Compound & Space group & Functional & Remark & Energy of mixing from Sc2Pb and Mn2Pb in the P63/mmc structure [meV/atom] \\
\hline
Sc₃MnPb₂ & P-3m1, No. 164 & PBEsol & doubtful: the cell and its end members may not have kept one structure & -42.88 \\